Computed values

Formula	System	Method	Rise of the SiHO (at 93.61 fs) [Å]	Rise of the SiHO (at 115.81 fs) [Å]
Si0.5Ge0.5(100)-2×1:H (one per dimer atom) + O (1.6 per nm²)	recoil ejection of SiHO from the surface, E_kick = 10.34 eV away from the surface along its normal, on SiHO as a whole incl. bridging ligands, single run, 2 Si-Ge and 1 O-Si anchoring bonds, Si 1.36 Å below the topmost atom, 1.22 nm² cell, 0 K	r²SCAN molecular dynamics	3.50	4.01